{"formula": "hexagonal La3CoIn", "sg": "P6_3/mmc", "xc": "DFT (r2SCAN)", "atomic volume [Å3/atom]": 28.5}
{"formula": "Na2YPaS4", "sg": "P2/m", "xc": "DFT (r2SCAN)", "Fermi-level DOS projected onto Y 4d orbitals (per eV per Y atom)": 0.16, "Fermi-level DOS projected onto Pa 6d orbitals (per eV per Pa atom)": 0.35, "Fermi-level DOS projected onto Pa 5f orbitals (per eV per Pa atom)": 0.94, "Fermi-level DOS projected onto S 3p orbitals (per eV per S atom)": 0.023}
{"formula": "orthorhombic HfPt6Cu5", "sg": "Cmmm", "xc": "DFT (r2SCAN)", "plasma energy ħω_p [eV]": 5.35, "rms band velocity at the Fermi level [×10⁵ m/s]": 6.64, "product of electrical resistivity ρ and carrier mean free path λ [×10⁻¹⁶ Ω m²]": 11.8, "ω_p,min [eV]": 4.85, "largest intraband plasma frequency [eV]": 5.76, "resistivity–mean free path product along the best axis [×10⁻¹⁶ Ω m²]": 10.2}
{"formula": "cubic Hf6Ni7Al16", "sg": "Fm-3m", "xc": "DFT (r2SCAN)", "remark": "metallic, and in good metals electrons carry most of the heat", "bulk-to-shear modulus ratio": 1.38, "speed of longitudinal sound waves [km s⁻¹]": 6.21, "transverse speed of sound [km s⁻¹]": 3.77, "average sound velocity [km s⁻¹]": 4.16, "θ_Debye [K]": 506, "lower limit of lattice thermal conductivity [W/mK]": 1.3}
{"formula": "WAlB MAB phase", "xc": "DFT (r2SCAN)", "EFG V_zz (W) [×10²¹ V/m²]": 6.96, "W quadrupolar asymmetry parameter η_Q": 0.61, "EFG V_zz (Al) [×10²¹ V/m²]": -0.97, "Al quadrupolar asymmetry parameter η_Q": 0.63, "size of the Al NMR quadrupolar coupling C_Q [MHz]": 3.43, "highest nuclear quadrupole resonance frequency of aluminum [MHz]": 0.965}
{"formula": "LuO(NO3)", "sg": "Aem2", "xc": "r²SCAN+rVV10", "convex hull distance ΔE_hull [meV/atom]": 36, "atomization energy per atom [eV atom⁻¹]": 5.28, "crystal density [g/cm^3]": 6.05}
{"formula": "tetragonal Ca2Pt4AgSn3", "sg": "P-4m2", "xc": "DFT (r2SCAN)", "5d orbital population per Pt atom (occupied states)": 9.2, "Pt 5d-band center vs. E_F (occupied states) [eV]": -3.43, "4d orbital population per Ag atom (occupied states)": 9.8, "Ag 4d-band center vs. E_F (occupied states) [eV]": -4.93, "5s orbital population per Sn atom (occupied states)": 1.5, "Sn 5s-band center vs. E_F (occupied states) [eV]": -8.01}
{"formula": "tetragonal TiCoIrGe", "sg": "I-4m2", "xc": "DFT (r2SCAN)", "average Bader charge of Ti [e]": 1.47, "average Bader charge of Co [e]": -0.18, "average Bader charge of Ir [e]": -1.32, "average Bader charge of Ge [e]": 0.03}
{"formula": "orthorhombic KAgPaTe3", "sg": "Cmcm", "xc": "r²SCAN+rVV10 shifted to the HSE06 gap", "calculated E_onset − E_g [eV]": 0.23, "direct absorption onset at α = 10 μm⁻¹ [eV]": 3.20, "α_direct at λ = 589 nm [per μm]": 0.84, "limiting efficiency of a 0.5-micrometre-thick solar cell based on the direct absorption spectrum [%]": 14.3}
{"formula": "cubic K2TiF6", "sg": "Fm-3m", "xc": "DFT (r2SCAN)", "conduction-band density-of-states effective mass [mₑ]": 38, "effective conduction band density of states (300 K) [cm^-3]": 6e+21, "energy separation to the next conduction band [eV]": 0.00, "hole effective mass m_p* [mₑ]": 7.0, "hole DOS mass m_dh [mₑ]": 21, "hole effective density of states (Nv) at 300 K [cm^-3]": 2.4e+21}
{"formula": "Rb2PH", "sg": "Pnma", "xc": "r²SCAN+rVV10", "average electron effective mass [mₑ]": 0.33}
{"formula": "triclinic Cu3Fe4V6O24", "sg": "P1", "xc": "r²SCAN+U", "45 component of the elastic stiffness tensor in Voigt notation [GPa]": 1.7, "46 component of the elastic stiffness tensor in Voigt notation [GPa]": -6.2, "56 component of the elastic stiffness tensor in Voigt notation [GPa]": 3.1}
{"formula": "monoclinic Y2Ti3Si4", "sg": "P2_1/c", "xc": "DFT (r2SCAN)", "44 component of the elastic stiffness tensor in Voigt notation [GPa]": 80.6, "55 component of the elastic stiffness tensor in Voigt notation [GPa]": 80.4, "66 component of the elastic stiffness tensor in Voigt notation [GPa]": 103, "15 component of the elastic stiffness tensor in Voigt notation [GPa]": -5.5, "25 component of the elastic stiffness tensor in Voigt notation [GPa]": 0.9, "35 component of the elastic stiffness tensor in Voigt notation [GPa]": -3.5}
{"formula": "monoclinic LaAu2Sn3", "sg": "C2/m", "xc": "DFT (r2SCAN)", "CIE 1976 lightness": 82, "redness (a*)": 1, "CIELAB b*": 2, "chroma (C*_ab)": 2}
{"formula": "hexagonal Y3(SeO3)4F", "sg": "P6_3", "xc": "DFT (r2SCAN)", "average Bader charge of Y [e]": 2.34, "average Bader charge of Se [e]": 2.11, "average Bader charge of O [e]": -1.22, "average Bader charge of F [e]": -0.83}
{"formula": "monoclinic Y6C3SeS2", "sg": "C2/m", "xc": "DFT (r2SCAN)", "average electron effective mass [mₑ]": 0.19}
{"formula": "monoclinic GdCd4O(BO3)3", "sg": "Cm", "xc": "DFT (r2SCAN)", "nearest-neighbour B–O distance [Å]": 1.37, "nearest-neighbour Cd–O distance [Å]": 2.25, "nearest-neighbour Gd–O distance [Å]": 2.25}
{"formula": "RbNaO", "sg": "P4/nmm", "xc": "DFT (r2SCAN)", "average electron effective mass [mₑ]": 0.35}
{"formula": "monoclinic HfCoZn3", "sg": "P2_1/m", "xc": "DFT (r2SCAN)", "G [GPa]": 37.2, "E-modulus [GPa]": 101, "Poisson's ratio": 0.36, "crystal density [g/cm^3]": 9.76, "bulk modulus of elasticity [GPa]": 120, "universal anisotropic index": 5.3}
{"formula": "FeGa2TeO8", "sg": "Cmmm", "xc": "r²SCAN+U", "atomic volume [Å3/atom]": 10.3}
{"formula": "ZrRh", "sg": "Pm-3m", "xc": "DFT (r2SCAN)", "absorptive part of the interband relative permittivity at 0.5 eV": 26, "absorptive part of the interband relative permittivity at 0.75 eV": 24, "absorptive part of the interband relative permittivity at 1 eV": 25, "absorptive part of the interband relative permittivity at 1.25 eV": 15, "absorptive part of the interband relative permittivity at 1.5 eV": 9.3, "absorptive part of the interband relative permittivity at 2 eV": 8.8}
{"formula": "Sr2Pd2Ge3", "sg": "Cmcm", "xc": "DFT (r2SCAN)", "R(450 nm) [%]": 44, "R(550 nm) [%]": 40, "R(633 nm) [%]": 39, "R(650 nm) [%]": 40}
{"formula": "cubic Rb4AgNp3O12", "sg": "Im-3m", "xc": "r²SCAN+U", "EFG V_zz (Rb) [×10²¹ V/m²]": 1.20, "Rb quadrupolar asymmetry parameter η_Q": 0.00, "size of the Rb NMR quadrupolar coupling C_Q [MHz]": 3.87, "highest nuclear quadrupole resonance frequency of rubidium [MHz]": 1.93, "EFG V_zz (Ag) [×10²¹ V/m²]": 0.00}
{"formula": "orthorhombic CrOCl", "sg": "Pmmn", "xc": "r²SCAN+U+rVV10", "11 component of the elastic stiffness tensor in Voigt notation [GPa]": 193, "12 component of the elastic stiffness tensor in Voigt notation [GPa]": 34.7, "13 component of the elastic stiffness tensor in Voigt notation [GPa]": 16.3, "22 component of the elastic stiffness tensor in Voigt notation [GPa]": 263, "23 component of the elastic stiffness tensor in Voigt notation [GPa]": 12.4, "33 component of the elastic stiffness tensor in Voigt notation [GPa]": 34.4}